{"formula": "cubic InP", "sg": "F-43m, cubic", "case": "indium on the phosphorus sublattice at the P core of an undissociated 60° perfect dislocation, Burgers vector 1/2⟨110⟩, line along ⟨110⟩, glide plane (111), core structure: glide set, with a 5/7 ring and a single period, one defect per 16.7 Å of line", "xc": "HSE06 on r²SCAN geometries", "remark": "not checked against measurements", "equilibrium charge state q at the dislocation core for EF = E_VBM + 63% of Eg [e]": 2, "stable q (bulk site, EF 63% of the way from VBM to CBM) [e]": 0.00, "+2/+1 charge-state transition energy in the bulk crystal, away from the dislocation, referenced to the bulk valence band edge [eV]": 0.18, "+1/0 charge-state transition energy in the bulk crystal, away from the dislocation, referenced to the bulk valence band edge [eV]": 0.73, "0/-1 charge-state transition energy in the bulk crystal, away from the dislocation, referenced to the bulk valence band edge [eV]": 0.97, "-1/-2 charge-state transition energy in the bulk crystal, away from the dislocation, referenced to the bulk valence band edge [eV]": 1.29}
{"formula": "amorphous SiO2 surface with an OH density of 4.1 nm⁻²", "case": "reaction O-[C4H12NSi]* + CoCp2 → O-Co(C5H5)* + [C4H12NSi]C5H5 (CoCp2 = bis(cyclopentadienyl)cobalt) at a full inhibitor layer of bis(dimethylamino)dimethylsilane (bound by SiMe2(NMe2)2 + H* → SiC4H12N* + C2H7N; 2.1 per nm²), less one molecule per cell,, 1.45 nm² periodic slab, gas held at 10 Pa", "xc": "transition-state theory on HSE06-D3(BJ)//r²SCAN+rVV10", "remark": "not checked against measurements; from a constrained structure, not a true saddle; one patch of a glass that a learned potential made; the reference layer relaxed to a lower form; the slab has a lower form; with estimated vibrations", "common logarithm of the forward reaction rate coefficient (per second, from the adsorbed state) at 250 °C": -22.8}
{"formula": "(10-10) LaCl3 surface", "case": "reaction La* + 3 Cl* + 2 Hacac(g) → La vacancy + LaCl(acac)2(g) + 2 HCl(g) at a top La atom (originally bonded to 8 Cl), 1.96 nm^2 surface supercell", "xc": "HSE06-D3(BJ)//r²SCAN+rVV10", "remark": "r2SCAN+rVV10 missed its lab check on which materials etch", "overall ΔE per removed atom [eV]": 4.27}
{"formula": "a-Ga2O3", "case": "O atom (bonded to 3 Ga at 1.86 to 1.94 Å), undefected host, quenched structure no. 1", "xc": "r²SCAN with semicore states", "remark": "such values missed their lab check; a learned potential made the glass", "¹⁷O quadrupolar coupling constant C_Q [MHz]": 6.09}
{"formula": "SiON wet-etch step in which HF cleaves the Si-O bond of the model cluster Si(NH2)3-OSiH3 in water", "case": "microsolvated by 3 extra waters, 1 mol/L etchant, associative route", "xc": "PBE0-D3(BJ)/SMD//B3LYP-D4", "remark": "this method missed its lab check", "ΔG(separated reactants → reactant complex) at 25 °C [kJ/mol]": 0.3, "activation free energy ΔG‡ from the isolated reactants to TS1 at 25 °C (H transfer with formation of the Si-O bond) [kJ/mol]": 29.9, "Gibbs energy change from the separated reactants to the first intermediate (adduct) at 25 °C [kJ/mol]": -10.0, "ΔG(TS2, 2 H transfers) vs. separated reactants at 25 °C [kJ/mol]": -13.1, "Gibbs free energy change from the separated reactants to the second intermediate, an adduct, at 25 °C [kJ/mol]": -60.1, "free energy of the Si–F bond-forming transition state TS3 relative to the isolated reactants at 25 °C [kJ/mol]": -9.5}
{"formula": "gas-phase dissociative ionization e⁻ + GeCl2(OiPr) → GeCl(OiPr) + Cl⁺ + 2 e⁻", "xc": "ωB97M-V//ωB97X-D3(BJ)", "remark": "not checked against measurements", "thermochemical threshold at 0 K [eV]": 14.79}
{"formula": "cubic CoSi2", "sg": "Fm-3m, cubic", "case": "sulfur-for-silicon substitution", "xc": "r²SCAN", "remark": "not checked against measurements", "formation energy relative to the most stable S site in the extreme Co-rich limit, where a native defect has zero formation energy [eV]": 0.00, "formation energy relative to the most stable S site in the extreme Si-rich limit, where a native defect has zero formation energy [eV]": 0.69, "relative formation energy of S (most stable site = 0) at chemical potentials midway between the two limits [eV]": 0.00}
{"formula": "the gas-phase dissociative ionization e⁻ + Ge(O)H → GeH + O⁺ + 2 e⁻", "xc": "B2GP-PLYP-D3(BJ)//ωB97X-D3(BJ)", "remark": "not checked against measurements", "thermochemical threshold at 0 K [eV]": 18.11}